{"compound": "AlInN2", "space_group": "P3m1, #156", "system": "neutral aluminum-on-indium antisite, 36 atoms per supercell, pure elements as reference", "method": "GGA-PBEsol", "defect formation enthalpy ΔHf [eV]": -3.24}
{"compound": "Ta6CN2", "space_group": "P312, #149", "system": "neutral oxygen interstitial, 27 atoms per supercell, pure elements as reference", "method": "revTPSS", "remark": "doubtful: it includes the strain energy of another functional's geometry", "defect formation enthalpy ΔHf [eV]": -1.35}